First-principles data

crystal; symmetry; case; method; density of states within about 0.2 eV of the Fermi energy [states/eV per atom]; mean magnitude of the group velocity on the Fermi surface [10⁵ m/s]; E_strained − E_unstrained [meV per atom]; stress along the uniaxial loading direction (positive for tension) [GPa]
tetragonal ZrTiN2; P4/mmm; -1.5% uniaxial strain parallel to [001]; DFT-r2SCAN; 0.405; 7.541; 4.264; -8.409